DFT (r2SCAN) predicts that an extra N atom in amorphous TiN (in one cell, at the highest saddle of the easiest endless path, with nearby atoms N 1.72, Ti 1.92, Ti 2.04, Ti 2.14 Å away) (remark: a learned potential made the glass) has an imaginary vibrational frequency of N in the fixed host, lowest of three modes of 344 cm^-1, a second-highest of the three vibrational frequencies of N in the frozen host of 298 cm^-1 and a wavenumber of the highest of three localised nitrogen modes in a rigid host of 579 cm^-1.